[RPBE ΔSCF on r2SCAN+rVV10 geometries] clean RuAl(110), surface Al atom (bonded to 6 Ru and 2 Al, and to O of the adsorbate; 0.1 Å above the adsorbate-free surface's top heavy atom) beside intact adsorbed acetic acid, θ = 1.00 nm⁻² (remark: its lab check passed, but had no case like this): core-level Al 2p3/2 binding-energy shift (relative to the substrate's own line) = 0.66 eV
[HSE06 ΔSCF on r2SCAN+rVV10 geometries] pristine (0001) facet of α-phase Al₂O₃, surface Al atom (bonded to 3 O, and to Cl of the adsorbate; 0.3 Å above the adsorbate-free surface's top heavy atom) beside intact adsorbed SiMe3Cl, θ = 0.73 nm⁻² (remark: its lab check passed, but had no case like this; at best metastable, as a reacted form is lower): core-level Al 2p3/2 binding-energy shift (relative to the substrate's own line) = 0.03 eV